compound  symmetry  system  method  remark  result
Ba-doped antipolar orthorhombic Pbca HfO2 with 6.25% Ba on the cation sites and 3.12% charge-compensating O vacancies on the O sites  -  in-plane lattice fixed to the polar phase's (111) plane at -2% biaxial strain, most stable orientation of this phase, one Hf30Ba2O62 special quasirandom structure  LDA  not checked against measurements  energy relative to the polar o-phase (Pca2_1) film -37.8 meV per formula unit
N_O near the Al2O3/Al0.25Ga0.75N(0001) interface  -  4.5 Å into the amorphous Al2O3 from interface 2, the N face, (000-1), of Al0.25Ga0.75N against Al2O3, at a site bonded to 3 Al, Fermi level at the VBM of Al0.25Ga0.75N, against N2 molecules and O2 molecules  HSE  one site in one model; not checked against measurements  defect formation energy in charge state +1 3.90 eV; defect formation energy in charge state 0 5.09 eV; defect formation energy in charge state -1 6.98 eV
HfO2  Pca21  C on O's site, on the O site with 4 Hf neighbours at a mean 2.18 Å, net spin 0 μB at charge +6 and 1 μB at charge +5, in a metastable form at charge +5  HISS + one-dimensional multiphonon theory with HSE06 coupling  it has rearranged away from the named sites; one charge is never the lowest (negative U); an unsure charge correction; a lower structure may be missing; from an extrapolated curve; other routes probably dominate; such values missed their lab check badly, and real capture can be far faster  direct multiphonon electron capture cross-section at 300 K, charge state +6 9.7e-16 cm²
bare θ-TaN(0001), ending in Ta  -  C atom (in C4H12NSi; bonded to 3 H and N; C-N 1.47 Å) of reacted SiMe2(NMe2)2 (split into C4H12NSi (on Ta) and C2H6N (on Ta)), adsorption density 1.12 nm⁻²  r²SCAN on r²SCAN+rVV10 geometries  the surface is metastable, as it has a lower form; other products may be lower  initial-state Bader charge of C (no core hole) 0.27 e; final-state Bader charge of C, including the core-hole charge -0.81 e; Bader electrons gained by the adsorbate upon core-hole creation (overestimates the charge transfer) 0.61
reaction 1/2 [RhCl(CO)2]2(g) + 1/6 B2H6(g) → Rh(s) + 1/3 BCl3(g) + 2 CO(g) + 1/2 H2(g)  -  -  rev-vdW-DF2  this method missed its lab check, putting depositions too far uphill  reaction free energy at 200 °C with each gas at 1 bar -0.37 eV; reaction free energy at 300 °C with each gas at 1 bar -0.66 eV
zinc-blende GaAs  F-43m  interstitial Ta, charge +1, spin 1, about C3v symmetry, nucleus: Ga with 4 As at 2.44 to 2.48 Å, 4.75 Å from the atom with the most spin, mean of 3 alike  PBEsol on HSE06 geometries  the isotropic part lacks core polarization  ⁶⁹Ga isotropic hyperfine coupling 10.2 MHz; ⁶⁹Ga anisotropic hyperfine parameter b (A∥ = a + 2b) 0.37 MHz
fluorinated monoclinic ZrO2(-111), with 18.0 F per nm²  -  ligand transfer F* + SiCl3(CH3) → Cl* + SiFCl2(CH3), which hands Cl to a top Zr atom (originally bonded to 5 F and 3 O), 1.33 nm² cell  r²SCAN+rVV10  the starting site has a lower form; the surface is metastable, as it has a lower form  zero-point correction to the activation barrier from the adsorbed state 0.00 eV; ΔZPE of the transition state relative to the separated reactants 0.01 eV; zero-point energy correction to the pre-reaction adsorption energy 0.01 eV; difference in zero-point vibrational energy between the separated products and the separated reactants 0.01 eV
Si(001)-(2×1)-H surface with the in-plane lattice strained −1.5% from its unstrained value  -  neutral S atom on Si's site, 2.29 nm² supercell  rev-vdW-DF2//r²SCAN+rVV10  r2SCAN+rVV10 missed its lab check; the dopant has lost some of that site's bonds  ΔE(9→2), negative when favorable -0.12 eV
amorphous InGaZnO4 of low density (4.75 g/cm³)  -  In atom (bonded to 5 O; 3.41 Å from the defect) at an O vacancy with one H 4.1 Å away (charge +1; as H on metal; the missing O was bonded to 2 Ga and 1 Zn; the metals nearest to the vacant site are Zn at 2.0 Å, Ga at 2.5 Å, Ga at 3.3 Å, In at 3.6 Å and In at 3.7 Å)  r²SCAN  such values missed their lab check, which had only other elements; a learned potential made the glass; includes a lasting rearrangement of the glass  nuclear quadrupole interaction constant C_Q(¹¹⁵In) 256 MHz; electric-field-gradient (EFG) asymmetry η 0.47
a free-standing (100) film of 6 cation layers cut from β (C2/m) Ga2O3  -  indexed on a 12.2 × 3.0 × 5.8 Å cell, 2×1 cell, with 5 H2O taken up on each face per 35 Å² cell  r²SCAN+rVV10  not checked against measurements; some molecules are loosely bound and turn easily; sensitive to the arrangement of H  interlayer spacing between cation layers 1 and 2 (numbered from the surface with the higher vacuum level) 2.977 Å; interlayer spacing between cation layers 2 and 3 (numbered from the surface with the higher vacuum level) 2.985 Å; interlayer spacing between cation layers 3 and 4 (numbered from the surface with the higher vacuum level) 2.969 Å; interlayer spacing between cation layers 4 and 5 (numbered from the surface with the higher vacuum level) 2.985 Å; interlayer spacing between cation layers 5 and 6 (numbered from the surface with the higher vacuum level) 2.977 Å
amorphous In-Ga-Zn-O (In:Ga:Zn = 1:1:2)  -  Zn atom (neighbours O at 1.88, 1.89 and 1.95 Å; nearest metal Ga at 2.95 Å; 2.3 Å from the defect) at an O vacancy (charge +2; the missing O was bonded to 1 Ga and 3 Zn; nearest metals Zn at 2.2 Å, Zn at 2.3 Å, Zn at 2.3 Å, Ga at 2.7 Å and Zn at 3.2 Å)  r²SCAN  not checked against measurements; a learned potential made the glass; without the cell's charged background, about 0.2 eV higher per unit of positive charge; with the core hole its sign may differ  initial-state Zn 1s core-level binding energy shift relative to the Zn average in the defect-free film 1.02 eV; Zn 1s binding energy shift in the initial-state approximation, relative to the same atom without the defect 1.17 eV
gaseous Cu(nacnac)(OH2)  -  name: aqua(N,N'-dimethyl-2,4-pentanediiminato)copper  G0W0@ωB97X-D3(BJ)//ωB97X-D3(BJ)  not checked against measurements  IE of occupied level 1, numbered from the top with degenerate levels merged 6.4 eV; IE of occupied level 2, numbered from the top with degenerate levels merged 6.5 eV; IE of occupied level 3, numbered from the top with degenerate levels merged 7.3 eV; IE of occupied level 4, numbered from the top with degenerate levels merged 7.5 eV; IE of occupied level 5, numbered from the top with degenerate levels merged 7.7 eV; IE of occupied level 6, numbered from the top with degenerate levels merged 8.0 eV
chlorine transfer to the surface (NiCl2* → NiCl* + Cl*) on Si-terminated NiSi2(111) with an initial Si adatom density of 15.6 nm⁻²  -  supercell area of 1.15 nm²  rev-vdW-DF2  this method puts whole depositions too far uphill; an adsorbed state may be short-lived; it may split as it lands  reaction energy at infinite separation of the adsorbed species -0.39 eV
sublimation Hf2(C6H15NSi)2(NMe2)4(s) → Hf2(C6H15NSi)2(NMe2)4(g) (C6H15NSi has SMILES CC(C)(C)[Si](C)(C)[N-2])  -  molecular solid crystallizing in P21/c, primitive cell containing 2 formula units  rev-vdW-DF2  this method missed its lab check on differences between like compounds; probably too high, as the crystal has no thermal expansion or disorder  entropy change on sublimation at 298 K and 1 bar 293 J/(mol K)
monoclinic (P21/c) HfO2 with Gd on 12.5% of the cation sites and compensating vacancies on 3.12% of the O sites  -  clamped to the polar phase's (001) plane at -2% biaxial strain, in its own lowest orientation, one quasi-random Hf28Gd4O62 cell  LDA  not checked against measurements  energy relative to the polar o-phase (Pca2_1) film -1.1 meV per formula unit
Si-site B at the commensurate tetragonal MoSi2(110)/TiN(111) heterointerface, Ti-terminated on the TiN side  -  solute in place of Si, 0.6 Å away from the interface plane, areal density one solute per 0.71 nm², 4:9 cell matching, rotation angle 0.1°, TiN in-plane strains of 0.9% and 0.6%  r²SCAN  not checked against measurements; an idealized interface, with no sites tried inside the TiN  energy change on moving the solute from a substitutional site in bulk MoSi2 to the segregation site -0.42 eV
Ru at the Σ9 (114)[1-10] symmetric tilt boundary in face-centred cubic Ir  -  0.8 solute atoms/nm²  GGA-PBEsol  the same calculation in r2SCAN missed its lab check; a lower structure may exist; the solute's site lies off the boundary plane  minimum segregation energy over all sites, relative to the most stable bulk Ir site (negative if bound) 0.00 eV
Rh_4 cluster on low-cristobalite SiO2(101) with 4.9 single silanol groups per square nanometre  -  putative global minimum, unreacted with the surface  HSE06+D3(BJ)//r²SCAN+rVV10  the same calculation in r2SCAN+rVV10 missed its lab check; may include a change of the surface itself; the intact adatom is only metastable; rests on an intact structure that is metastable against reacting with the surface  binding energy per atom relative to isolated adatoms (positive = bound) 1.25 eV
tetragonal ordered AlSb0.5As0.5  P-4m2  As-site Ge (Ge_As), alloy with ordered site occupancies  DD-RSH-CAM  spin-orbit coupling matters here, and is left out; may be too deep; this method missed its lab check  charge-state transition level (0/-) referenced to the VBM 0.28 eV; charge-state transition level (0/-) under the CBM 1.14 eV
amorphous Ga-Zn oxide (Ga:Zn = 1:5)  -  Ga atom (bonded to 4 O and 1 H; to 4 O without the defect; 1.79 Å from the defect) at an O vacancy with one H 2.5 Å away (charge -1; as H on metal; the missing O was bonded to 1 Ga and 3 Zn; the metals nearest to the vacant site are Ga at 1.6 Å, Zn at 1.6 Å, Zn at 1.7 Å, Zn at 2.5 Å and Ga at 3.2 Å)  HSE06 on r²SCAN geometries  such values missed their lab check; a learned potential made the glass; metals trap two of the electrons, and in HSE06 such forms are almost never as stable as charge +1  ⁷¹Ga quadrupole coupling constant (C_Q) 22.8 MHz
3C-SiC  F-43m  Co on Si's site, 3C polytype, charge 0, spin 1/2, about Cs symmetry, nucleus: Si with 4 C at 1.87 to 1.89 Å, 3.13 Å from the atom with the most spin, mean of 2 alike  r²SCAN on HSE06 geometries  the isotropic part lacks core polarization  isotropic hyperfine constant a(²⁹Si) -19.4 MHz; A_dip(²⁹Si) (A∥ = A_iso + 2A_dip) -1.75 MHz
Ru interstitial in a-La2O3  -  most stable site in each amorphous cell, cell-averaged  HSE06 on r²SCAN geometries  not checked against measurements; a learned potential made the glass; charge or spin leaves the guest in some cells  charge-state transition level (+/0) referenced to the VBM 3.48 eV
the gas-phase protolysis Cu(hfac)(vtms) + HI → Cu(vtms)I + Hhfac  -  Hhfac: hexafluoroacetylacetone (enol), hfac: hexafluoroacetylacetonate, vtms: vinyltrimethylsilane, SiC5H12  ωB97X-D3(BJ)  -  change in entropy from reactants to products at 298 K and 1 bar 48.3 J/(mol K); ΔZPVE from reactants to products 14.8 kJ mol⁻¹
Ti substituting for Co at the Σ11 (113)[1-10] symmetric tilt grain boundary in fluorite CoSi2  -  one solute atom per 0.94 nm²  r²SCAN  not checked against measurements; the host has moments that may be an artifact; the fracture surfaces are metastable  free-surface segregation energy from its most stable form, off the lattice sites beside an empty Co site, in bulk CoSi2 (negative if bound) (solute at its most stable site on either fracture surface) -2.04 eV
hydroxylated α-Al2O3(0001) surface with 5.1 terminal and 5.1 bridging OH groups per nm²  -  C atom (bonded to 3 H and C; 1.8 Å above the adsorbate-free surface's top heavy atom) of intact adsorbed acetylacetone (enol), adsorption density 0.73 nm⁻²  r²SCAN+rVV10  a bond of the surface opens  smallest bonded C–H distance 1.09 Å; d_max(C–H) 1.10 Å; C–C bond length 1.49 Å
cubic aluminum  Fm-3m  Ge on Al's site at the 1/2⟨110⟩ 60° dislocation, b = 1/2⟨110⟩, line direction ⟨110⟩, slip plane (111), defect spacing of 8.5 Å along the line  GGA-PBEsol  the same calculation in r2SCAN missed its lab check  dislocation binding energy Eb (Eb > 0 means attraction) 0.14 eV
a bilayer of GaSe-type GaInS2 (S-In-Ga-S from the bottom) on SnSe2 in AbC BaaB stacking  -  sites lettered from the bottom, anions in capitals, strained to a common lattice  optB86b-vdW  not checked against measurements  E_VBM − E_vac (top side) -5.724 eV; conduction band edge with respect to the vacuum level above the slab -5.120 eV
amorphous Ga-Zn mixed oxide with a molar Ga-to-Zn ratio of 1:1  -  O atom (bonded to 2 Ga and 1 Zn; 3.12 Å from the defect) at an O vacancy (charge +2; the missing O was bonded to 2 Ga and 2 Zn; nearest metals Ga at 2.2 Å, Zn at 2.4 Å, Zn at 2.5 Å, Ga at 2.6 Å and Ga at 3.2 Å)  r²SCAN  not checked against measurements; a learned potential made the glass; without the cell's charged background, about 0.2 eV higher per unit of positive charge; with the core hole its sign may differ  initial-state O 1s core-level binding energy shift relative to the O average in the defect-free film -0.21 eV; O 1s binding energy shift in the initial-state approximation, relative to the same atom without the defect -0.41 eV
added Ti atom in a-SiCN:H (H content 39 at.%)  -  εF = Eg/2, referenced to the VBM  DD-PBE0 on r²SCAN geometries  not checked against measurements; the glass is a bond-switching model; no lower charge was tried  thermodynamically stable charge state 1 e
amorphous In-Ga-Zn-O (In:Ga:Zn = 2:3:1)  -  O atom (bonded to 1 In and 2 Ga; to 1 In, 2 Ga and 1 Zn without the defect; 2.38 Å from the defect) at interstitial H (charge +1; as a hydroxyl; nearest metals Zn at 2.5 Å, In at 2.7 Å, Zn at 2.7 Å, In at 2.8 Å and Ga at 3.1 Å)  LAK on r²SCAN geometries  such values missed their lab check; a learned potential made the glass; includes a lasting rearrangement of the glass; the sign means little, as η is near 1  oxygen-17 quadrupolar coupling C_Q -1.64 MHz
acid hydrolysis of the Si–O bond in the SiO2 cluster model SiF3-OSiH3 by aqueous H3O⁺  -  associative pathway, 4 additional explicit waters, etchant concentration 1 mol/L  r²SCAN-D4/SMD//B3LYP-D4  this method missed its lab check; probably too high, as the hydronium must stay beside the bond  relative Gibbs energy of the post-reaction complex (25 °C, separated reactants as zero) 38.5 kJ mol⁻¹
the first transition state in the aqueous cleavage of the Ga-O bond of GaCl2(H2O)-OGa(OH)2(H2O) (a cluster model of Ga2O3) by HF2⁻  -  3 further explicit waters, etchant at 1 mol/L, a path on which the metal first binds the new group; at this point: Ga-F forms  B3LYP-D4/C-PCM  -  Ga-O bond distance (bond to the leaving group) 1.872 Å; modulus of the imaginary frequency ωi 121 cm-1; interatomic distance r(Ga-F) for the developing bond 2.528 Å; ∠(forming bond, bond to LG) 80 degrees